Relaxed structures from a DFT study of a regular O atom near the interface of amorphous SiO2 on rutile SnO2(101)

They can include metastable forms and reference structures, such as a clean host or a free molecule. Learned potentials proposed many of the starting structures, and made any amorphous part.

A reaction's end (HO180Si40Sn50, charge +1), relaxed in HSE06:
271
Lattice="12.4198 0 0 1.6496 10.9909 0 0 0 26.076" pbc="T T T"
O 2.282 5.254 0.056
O 5.004 1.407 0.277
O 7.287 2.309 0.286
O 8.563 7.946 0.372
O 5.999 6.494 0.472
O 2.184 0.207 0.598
O 10.828 8.802 0.729
Sn 0.306 1.317 0.769
O 13.874 10.322 0.84
Sn 1.164 6.453 1.099
Sn 6.643 8.203 1.195
Sn 6.746 0.492 1.285
Sn 3.243 1.753 1.339
Sn 8.516 3.717 1.33
Sn 5.094 5.035 1.326
Sn 10.15 6.901 1.275
Sn 3.237 9.403 1.282
Sn 11.973 10.377 1.377
O 10.903 1.268 1.881
O 3.829 3.53 2.081
O 6.687 4.121 2.15
O 8.979 5.526 2.112
O 11.871 6.328 2.069
O 2.02 7.911 2.077
O 4.839 8.571 2.132
O 7.278 10.007 2.103
O 10.135 10.858 2.179
O 1.32 1.997 2.329
O 6.217 1.386 3.047
O 8.685 2.744 3.038
O 1.586 5.216 2.955
O 3.494 0.765 3.118
O 11.402 3.67 3.081
O 4.397 5.845 3.054
O 6.919 7.337 3.101
O 9.702 7.917 3.071
O 12.199 9.456 3.144
O 2.724 10.144 3.208
Sn 10.519 2.096 3.826
Sn 6.843 3.156 3.946
Sn 3.221 4.353 3.872
Sn 12.185 5.295 3.872
Sn 5.066 7.609 3.932
Sn 10.323 9.739 3.937
Sn 6.783 10.849 3.936
Sn 1.631 0.965 4.02
Sn 8.579 6.477 3.964
Sn 1.523 8.682 3.959
O 9.334 0.562 4.71
O 12.129 1.188 4.743
O 4.961 3.459 4.719
O 12.773 7.155 4.711
O 3.189 7.813 4.748
O 2.177 2.815 4.775
O 7.45 4.959 4.755
O 10.301 5.69 4.751
O 5.626 9.389 4.787
O 8.469 10.004 4.752
O 7.081 2.24 5.738
O 9.929 2.897 5.682
O 12.42 4.468 5.746
O 2.812 5.141 5.73
O 5.282 6.662 5.744
O 1.827 0.082 5.83
O 4.638 0.713 5.75
O 8.091 7.303 5.776
O 10.574 8.825 5.753
O 13.433 9.48 5.779
Sn 8.812 1.396 6.509
Sn 10.534 4.684 6.507
Sn 12.273 7.957 6.536
Sn 12.35 0.305 6.59
Sn 5.192 2.535 6.553
Sn 1.676 3.645 6.585
Sn 6.945 5.798 6.578
Sn 3.414 6.923 6.574
Sn 8.711 9.081 6.594
Sn 5.164 10.21 6.63
O 8.657 4.952 7.342
O 10.479 0.547 7.39
O 0.536 2.112 7.399
O 3.349 2.798 7.435
O 5.795 4.321 7.412
O 11.145 6.474 7.402
O 1.54 7.162 7.406
O 3.992 8.71 7.426
O 6.855 9.36 7.433
O 9.314 10.884 7.364
O 5.443 1.564 8.343
O 10.762 3.734 8.314
O 2.986 0.048 8.429
O 8.296 2.203 8.353
O 1.165 4.47 8.392
O 3.638 5.999 8.39
O 6.488 6.654 8.391
O 8.974 8.176 8.427
O 11.803 8.809 8.39
O 1.824 10.399 8.438
Sn 8.905 4.002 9.11
Sn 7.124 0.703 9.167
Sn 3.612 1.863 9.247
Sn 12.466 2.936 9.199
Sn 5.311 5.201 9.24
Sn 1.788 6.271 9.235
Sn 10.678 7.32 9.196
Sn 12.355 10.615 9.202
Sn 7.082 8.426 9.258
Sn 3.51 9.529 9.273
O 7.064 4.393 9.989
O 9.567 5.782 9.973
O 11.293 1.412 10.051
O 1.74 2.151 10.115
O 4.316 3.625 10.149
O 2.328 8.071 10.12
O 5.204 8.679 10.067
O 7.734 10.188 10.08
O 10.493 10.871 10.051
O 12.361 6.554 10.158
O 6.5 1.611 10.883
O 11.832 3.821 10.896
O 2.07 5.206 10.941
O 3.784 0.8 10.952
O 9.078 3.149 10.956
O 4.806 6.072 11.021
O 7.376 7.444 11.044
O 10.131 8.107 11.102
O 12.563 9.684 11.052
O 2.951 10.377 11.125
Sn 7.143 3.312 11.674
Sn 9.03 6.539 11.728
Sn 10.69 2.298 11.771
Sn 5.433 0.026 11.891
Sn 1.98 1.123 11.893
Sn 3.735 4.52 11.937
Sn 12.664 5.439 11.858
Sn 10.706 9.907 11.854
Sn 5.462 7.841 11.964
Sn 1.78 8.941 11.967
O 12.581 1.749 12.642
O 10.725 5.73 12.716
O 6.232 9.474 12.668
O 9.045 10.802 12.679
O 9.634 0.844 12.774
O 3.218 2.777 12.82
O 5.692 4.221 12.792
O 7.956 5.245 12.758
O 3.511 8.076 12.773
O 1.25 7.042 12.873
O 1.016 4.194 13.189
O 7.768 2.554 13.337
Si 8.134 1.031 13.542
O 5.248 1.205 13.488
O 10.956 3.392 13.505
O 3.394 5.51 13.601
O 5.953 6.822 13.593
O 2.609 0.594 13.7
Si 12.541 3.004 13.747
Si 6.547 5.367 13.662
Si 2.732 6.938 13.694
O 11.038 9.243 13.661
O 13.641 9.605 13.778
Si 3.793 1.673 13.96
Si 10.541 5.108 14.318
Si 12.296 9.424 14.653
O 10.117 6.626 14.893
O 7.952 0.773 15.103
O 9.376 4.27 15.063
O 11.992 4.939 15.116
O 0.397 2.366 15.176
O 6.832 4.918 15.175
O 2.722 7.427 15.234
O 3.88 2.147 15.519
O 12.155 8.143 15.672
O 12.155 10.637 15.738
Si 8.127 4.457 16.044
Si 10.85 7.324 16.146
Si 7.565 1.421 16.538
Si 12.354 2.319 16.705
O 7.839 3.005 16.683
Si 12.465 5.17 16.66
Si 2.707 6.802 16.711
O 1.51 5.762 16.823
O 5.996 1.177 16.897
Si 4.646 2.066 16.938
O 10.884 1.79 17.023
Si 10.159 0.343 17.142
O 4.019 5.949 17.074
O 9.709 8.006 17.06
O 8.445 5.573 17.165
O 11.404 6.216 17.228
O 1.03 1.31 17.318
O 5.063 3.556 17.399
O 12.475 3.754 17.416
O 8.6 0.607 17.491
O 2.571 8.019 17.815
Si 8.82 6.952 17.929
O 3.596 1.399 18.049
H 2.54 10.421 18.002
Si 4.704 4.941 18.127
O 7.494 7.808 18.224
O 12.466 10.544 18.409
Si 2.087 1.152 18.489
O 5.065 8.361 18.539
O 3.35 10.381 18.549
O 5.915 5.797 18.78
Si 3.564 8.693 18.884
Si 6.226 7.364 19.073
O 9.466 6.567 19.347
O 3.771 4.509 19.37
O 1.572 1.883 19.805
Si 12.452 10.591 20.032
O 3.234 8.497 20.422
O 12.123 0.397 20.53
O 9.513 0.375 20.607
O 6.394 7.613 20.646
O 12.537 9.092 20.578
Si 9.77 6.348 20.901
Si 0.393 1.777 20.978
Si 3.862 4.578 20.977
O 11.715 2.954 21.221
O 9.831 4.78 21.227
O 1.38 6.929 21.321
O 11.204 6.951 21.256
O 3.898 6.128 21.401
O 7.958 9.606 21.405
O 2.514 3.859 21.473
Si 2.907 7.376 21.579
Si 12.481 7.827 21.572
O 5.759 1.264 21.666
O 5.122 3.803 21.667
O 8.652 7.063 21.818
Si 7.429 8.104 21.785
Si 9.323 0.88 22.142
Si 10.467 3.598 22.095
O 9.298 2.484 22.224
Si 8.07 10.925 22.339
O 1.236 1.744 22.356
Si 5.186 2.465 22.595
O 7.966 0.239 22.703
Si 2.283 2.911 22.754
O 10.653 0.418 22.94
O 3.064 7.985 23.031
O 12.485 8.302 23.109
O 3.681 2.219 23.161
O 6.685 8.169 23.217
O 10.849 4.14 23.587
O 4.686 9.866 23.709
O 7.201 10.652 23.666
O 6.118 2.485 23.933
O 1.722 3.937 23.855
O 2.113 10.281 23.863
Si 3.278 9.175 24.103
Si 6.196 9.457 24.109
Si 11.533 0.061 24.239
O 10.29 8.451 24.425
Si 11.941 8.414 24.615
O 11.803 1.388 25.11
O 12.195 10.019 25.081
Si 10.789 4.45 25.189
Si 1.475 4.031 25.427
Si 5.861 2.593 25.522
O 10.333 5.927 25.618
O 12.735 7.417 25.592
O 3.257 8.538 25.578
O 5.123 3.977 25.744
Si 9.55 9.048 25.728
O 6.281 9.27 25.677
O 9.055 10.546 25.737
O 12.319 4.238 25.773
O 1.899 2.6 26.045
O 9.768 3.438 25.961

A reaction's end (HO180Si40Sn50, charge +1), relaxed in HSE06:
271
Lattice="12.4198 0 0 1.6496 10.9909 0 0 0 26.076" pbc="T T T"
O 2.249 5.23 0.012
O 4.99 1.399 0.276
O 7.27 2.302 0.282
O 8.553 7.933 0.37
O 5.992 6.487 0.472
O 2.176 0.195 0.595
O 10.807 8.798 0.736
Sn 0.299 1.304 0.755
O 13.868 10.31 0.842
Sn 1.167 6.42 1.104
Sn 6.637 8.196 1.19
Sn 6.737 0.487 1.281
Sn 3.23 1.748 1.33
Sn 8.505 3.711 1.323
Sn 5.09 5.027 1.325
Sn 10.15 6.887 1.265
Sn 3.229 9.384 1.261
Sn 11.965 10.368 1.367
O 10.897 1.26 1.874
O 3.819 3.525 2.076
O 8.975 5.518 2.11
O 11.865 6.309 2.069
O 2.02 7.892 2.072
O 4.831 8.564 2.126
O 7.273 10.001 2.104
O 6.681 4.116 2.151
O 10.129 10.858 2.176
O 1.311 1.989 2.32
O 1.582 5.204 2.95
O 6.213 1.382 3.047
O 8.68 2.74 3.035
O 3.489 0.765 3.115
O 11.4 3.66 3.084
O 4.392 5.837 3.053
O 6.912 7.333 3.1
O 9.699 7.909 3.068
O 12.193 9.451 3.139
O 2.723 10.133 3.201
Sn 10.513 2.086 3.819
Sn 6.841 3.151 3.945
Sn 3.219 4.343 3.87
Sn 12.178 5.288 3.87
Sn 5.059 7.606 3.926
Sn 1.518 8.676 3.947
Sn 10.317 9.732 3.928
Sn 6.777 10.848 3.932
Sn 1.624 0.956 4.01
Sn 8.573 6.473 3.959
O 9.329 0.556 4.708
O 12.124 1.182 4.74
O 4.959 3.455 4.721
O 12.771 7.149 4.708
O 3.184 7.809 4.746
O 2.172 2.809 4.773
O 7.446 4.955 4.756
O 10.296 5.686 4.751
O 5.621 9.387 4.786
O 8.464 10.003 4.751
O 7.078 2.24 5.741
O 9.926 2.891 5.682
O 12.418 4.467 5.747
O 2.809 5.136 5.729
O 5.278 6.663 5.743
O 1.824 0.083 5.829
O 4.637 0.712 5.752
O 8.089 7.301 5.775
O 10.571 8.824 5.75
O 13.432 9.475 5.775
Sn 8.808 1.392 6.507
Sn 10.53 4.681 6.503
Sn 12.27 7.955 6.529
Sn 12.347 0.302 6.585
Sn 5.19 2.534 6.554
Sn 1.674 3.64 6.581
Sn 6.94 5.799 6.575
Sn 3.41 6.921 6.569
Sn 8.709 9.08 6.59
Sn 5.16 10.211 6.627
O 8.654 4.954 7.34
O 10.476 0.546 7.389
O 0.535 2.109 7.401
O 3.348 2.798 7.44
O 5.792 4.321 7.415
O 11.143 6.474 7.4
O 1.538 7.161 7.404
O 3.989 8.711 7.424
O 6.854 9.363 7.434
O 9.311 10.884 7.368
O 10.76 3.737 8.315
O 2.989 0.049 8.435
O 5.443 1.569 8.351
O 8.294 2.203 8.356
O 1.167 4.468 8.393
O 3.637 6.001 8.39
O 6.488 6.655 8.393
O 8.974 8.181 8.428
O 11.804 8.81 8.388
O 1.822 10.402 8.437
Sn 8.9 4.006 9.104
Sn 7.122 0.705 9.171
Sn 12.466 2.939 9.196
Sn 5.308 5.204 9.242
Sn 1.789 6.27 9.232
Sn 10.679 7.323 9.192
Sn 12.352 10.616 9.2
Sn 3.612 1.864 9.251
Sn 7.082 8.432 9.255
Sn 3.507 9.528 9.268
O 11.291 1.416 10.047
O 7.061 4.397 9.989
O 9.568 5.786 9.973
O 1.741 2.154 10.123
O 2.326 8.072 10.118
O 5.203 8.682 10.064
O 7.731 10.196 10.088
O 10.492 10.876 10.056
O 4.316 3.625 10.162
O 12.362 6.556 10.157
O 6.501 1.616 10.897
O 11.836 3.827 10.896
O 2.076 5.208 10.944
O 3.79 0.821 10.974
O 9.074 3.159 10.953
O 4.81 6.073 11.025
O 7.378 7.458 11.046
O 10.137 8.114 11.106
O 12.565 9.689 11.052
O 2.957 10.378 11.125
Sn 7.145 3.324 11.677
Sn 9.031 6.549 11.723
Sn 10.683 2.307 11.759
Sn 5.442 0.037 11.905
Sn 1.98 1.12 11.895
Sn 3.739 4.521 11.949
Sn 12.672 5.447 11.857
Sn 10.712 9.913 11.86
Sn 5.46 7.851 11.959
Sn 1.78 8.942 11.965
O 12.58 1.745 12.632
O 10.737 5.75 12.721
O 6.217 9.492 12.668
O 9.049 10.809 12.694
O 9.637 0.856 12.767
O 5.697 4.23 12.805
O 7.959 5.255 12.752
O 3.513 8.077 12.761
O 3.23 2.78 12.871
O 1.252 7.048 12.876
O 1.02 4.188 13.185
O 7.764 2.561 13.34
Si 8.146 1.042 13.547
O 5.239 1.19 13.54
O 10.952 3.396 13.496
O 3.392 5.516 13.607
O 5.957 6.838 13.586
O 2.574 0.599 13.726
Si 12.527 3.006 13.72
Si 6.554 5.386 13.662
Si 2.738 6.949 13.699
O 11.052 9.277 13.675
O 13.652 9.625 13.773
Si 3.781 1.651 13.99
Si 10.563 5.165 14.329
Si 12.315 9.461 14.663
O 10.146 6.68 14.898
O 7.985 0.798 15.111
O 9.403 4.32 15.066
O 12.018 4.965 15.111
O 0.361 2.347 15.155
O 6.854 4.956 15.175
O 2.734 7.464 15.222
O 3.783 2.006 15.615
O 12.162 8.197 15.7
O 12.191 10.699 15.73
Si 8.152 4.517 16.048
Si 10.862 7.368 16.17
H 2.09 1.473 16.322
Si 7.632 1.477 16.539
Si 12.458 2.343 16.711
O 7.888 3.061 16.683
Si 12.502 5.225 16.651
Si 2.723 6.912 16.734
O 1.516 5.863 16.84
O 6.061 1.231 16.9
Si 4.694 2.086 16.991
O 1.451 1.442 17.078
O 4.01 6.009 17.081
O 9.725 8.047 17.085
Si 10.234 0.282 17.199
O 8.469 5.629 17.165
O 11.403 6.226 17.224
O 11.188 1.614 17.28
O 5.071 3.621 17.292
O 12.554 3.781 17.382
O 8.703 0.717 17.486
O 2.601 8.162 17.771
Si 8.832 6.997 17.96
Si 4.72 4.98 18.092
O 3.718 1.478 18.177
O 7.508 7.842 18.265
O 12.346 10.353 18.438
O 5.049 8.327 18.532
Si 2.216 1.052 18.57
O 5.954 5.799 18.742
O 3.621 10.483 18.725
Si 3.583 8.861 18.863
Si 6.214 7.373 19.073
O 3.821 4.483 19.334
O 9.502 6.594 19.36
O 1.39 1.958 19.602
Si 12.411 10.513 20.047
O 3.199 8.509 20.38
O 12.066 0.379 20.483
O 9.475 0.32 20.612
O 6.384 7.585 20.655
O 12.502 9.047 20.658
Si 0.326 1.777 20.875
Si 3.879 4.584 20.942
Si 9.762 6.333 20.919
O 11.657 2.946 21.185
O 9.755 4.756 21.213
O 3.911 6.136 21.346
O 1.391 6.89 21.321
O 11.215 6.861 21.318
O 2.522 3.864 21.419
O 7.929 9.6 21.401
Si 2.916 7.388 21.522
Si 12.486 7.758 21.612
O 5.755 1.259 21.657
O 5.124 3.804 21.659
O 8.654 7.072 21.826
Si 7.414 8.095 21.786
Si 9.296 0.845 22.138
Si 10.413 3.577 22.072
O 1.243 1.729 22.207
O 9.261 2.45 22.21
Si 8.049 10.915 22.337
Si 5.171 2.46 22.577
O 7.943 0.212 22.718
Si 2.263 2.894 22.676
O 10.629 0.392 22.939
O 3.077 7.977 22.991
O 3.656 2.206 23.112
O 6.678 8.163 23.224
O 12.503 8.226 23.151
O 10.802 4.122 23.563
O 4.673 9.863 23.711
O 7.178 10.653 23.665
O 1.674 3.875 23.807
O 2.1 10.264 23.843
O 6.087 2.478 23.927
Si 3.266 9.155 24.075
Si 6.182 9.451 24.108
Si 11.52 0.038 24.227
O 10.284 8.436 24.432
Si 11.932 8.386 24.636
O 11.793 1.365 25.099
O 12.192 9.996 25.085
Si 10.761 4.429 25.165
Si 1.447 4.002 25.382
Si 5.844 2.584 25.516
O 10.313 5.905 25.61
O 12.705 7.399 25.639
O 3.237 8.521 25.556
O 5.11 3.971 25.744
O 12.293 4.205 25.736
Si 9.536 9.038 25.727
O 6.269 9.267 25.678
O 9.04 10.536 25.735
O 9.746 3.419 25.949
O 1.884 2.586 26.03
